Simulation summary

At the PBE+D3(BJ) level, InGa$_{3}$SeS$_{3}$ (P3m1, No. 156) (ε$_{biax}$ = -0.8% in the (0001) plane) shows a lattice constant a of 3.669 Å, a lattice constant c of 15.84 Å, a density of 4.486 g/cm³, a mean distance to the nearest neighbour of 2.417 Å, a shortest distance from S to its first shell of neighbours of 2.362 Å and a longest distance from S to its first shell of neighbours of 2.490 Å.
According to MACE-MPA-0+D3(BJ) (machine-learned potential), WMoSe$_{4}$ (Pmma, No. 51) (ε$_{biax}$ = -2% in the (100) plane) has a volume of 20.0 Å³/atom.
At the LDA level, MnNi$_{3}$B$_{2}$C$_{2}$ (P-6m2, No. 187) shows a computed band gap of 0.00 eV.
According to HSE06@PBE, LiAgP$_{2}$S$_{6}$ (C2, No. 5) (ε$_{biax}$ = -1.5% in the (010) plane) has a computed band gap of 2.33 eV.